When Mo on Ta's site in CsTa3O6(SeO3)2 [P-3m1] (site 2d at 1/3 2/3 0.3, in the growth that favours it most) is calculated with r2SCAN with HSE06 band edges (remark: further charges may be stable), the E_form (EF at midgap) is -0.46 eV.